LaBiS3 (Pnma), (100) surface by r²SCAN+rVV10 -> IP 5.74 eV
(1 1 2) CuHfSi surface (Pnma) by DFT (r2SCAN) -> E$_{surf}$ 2.01 J/m²
SeSi (I4$_1$/amd) by DFT (r2SCAN) (remark: no self-trapped carrier was found) -> E$_{ST}$ (hole) 0.00 eV
O$_6$TiV$_2$ (Cm) by r²SCAN+U+rVV10 -> magnetization M 0.00 μB per atom
CeRbTe$_2$ (R$\bar{3}$m) by DFT (r2SCAN) -> mass per unit volume 4.90 g/cm^3, E$_{compound}$ − E$_{competing}$ phases -144 meV per atom, cohesive energy (E$_{coh}$) 4.02 eV atom⁻¹
Mo2Co3Si (P63/mmc), (11-22) surface by DFT (r2SCAN) -> E$_{surf}$ 2.72 J/m²
Ag$_2$P$_2$Si (I$\bar{4}$2d) by hybrid DFT (HSE06) -> theoretical band-gap energy 0.63 eV
RbAg3Cd2 (Cmcm) by DFT (r2SCAN) -> shear modulus μ 16 GPa, Young modulus 42 GPa